According to r²SCAN+U+rVV10, hexagonal molybdenum tribromide in P63/mcm has an electron density-of-states effective mass of 6.2 m0, an effective density of states in the conduction band at 300 K of 3.9e+20 cm⁻³, an energy offset of the next same-spin conduction band of 0.00 eV, a mh* of 3.6 m0, a valence band DOS mass of 4.9 m0 and an effective valence band density of states (300 K) of 2.8e+20 cm⁻³.